Calculated properties

r2SCAN predicts that the (010) face of MoRu3 (Pmmn) (terminated by half a plane of Ru over MoRu) has a mean tensile surface stress (τ11 + τ22)/2 of 2.3 N/m.

r2SCAN with HSE06 band edges predicts that the Li_Sr defect in brownmillerite Sr2In2O5 (Ima2) (remark: further charges may be stable) has a (0/1-) CTL above the VBM of 0.34 eV and a (0/1-) CTL below the CBM of 1.96 eV.